Computed values

According to DFT-r2SCAN, Ca2YNbO6 (No. 12) has a conduction-band effective mass of 0.99 m_0.

According to r2SCAN+rVV10, Tl2In2SnCl6 (No. 12) has a conduction-band effective mass of 0.46 m_0.